Computed values

Formula, Space group, Method, Calculated E_g [eV]
ordered Y2NBr2.5Cl0.5, Cm, HSE06, 3.02
ScHfNO2, I212121, r2SCAN, 2.70